First-principles data

[DFT (PBE)] intermetallic AgPd2Sn (#216): N(E) within ~0.2 eV of EF = 0.411 states/eV per atom, average band velocity magnitude at EF = 8.896 10⁵ m/s
[DFT (PBE)] Ba2FeTaO6 (P4/mmm), +1.2% uniaxial strain along [100] (remark: not the ground state): N(E) within ~0.2 eV of EF = 0.234 states/eV per atom, spin polarization ratio near the Fermi energy = -57.77 %, maximum spin magnetic moment on a single atom = 3.596 Bohr magnetons, ΔE vs. the undeformed cell = 1.296 meV atom⁻¹, σ_uniaxial (tensile > 0) = 2.692 GPa
[DFT (PBE)] lithium gold antimonide (Li2AuSb) (#216), +2.4% strain along [111], no Poisson relaxation: N(E) within ~0.2 eV of EF = 0.089 states/eV per atom
[DFT (PBEsol)] hafnium niobium nitride (Hf3NbN4) (#65): N(E) within ~0.2 eV of EF = 0.359 states/eV per atom, G_VRH = 170.4 GPa, VRH-averaged elastic modulus E = 428.0 GPa, ν_VRH = 0.256, polycrystalline longitudinal sound velocity = 6.398 km s⁻¹, speed of sound (shear waves, polycrystal) = 3.664 km s⁻¹
[DFT (r2SCAN)] NbAu (P4/nmm), on the lattice of NbW: N(E) within ~0.2 eV of EF = 0.619 states/eV per atom
[DFT (PBEsol)] VSeTe, sheet, +3% uniaxial strain in its plane, at right angles to a shortest lattice vector, other dimensions held: N(E) within ~0.2 eV of EF = 0.380 states/eV per atom, spin polarization ratio near the Fermi energy = -20.11 %, maximum spin magnetic moment on a single atom = 0.802 Bohr magnetons, ΔE vs. the undeformed cell = 6.918 meV atom⁻¹, uniaxial stress (tension positive) = 2.213 N/m
[DFT (PBE)] NaCl-type YSb: N(E) within ~0.2 eV of EF = 0.145 states/eV per atom, direction-averaged Drude plasma frequency = 2.485 eV, (ρλ)_avg over directions = 57.55 10⁻¹⁶ Ω m²
[AM05] platinum palladium silicide (PtPd3Si4) (#6), under biaxial strain of +1.2% in the (010) plane: N(E) within ~0.2 eV of EF = 0.264 states/eV per atom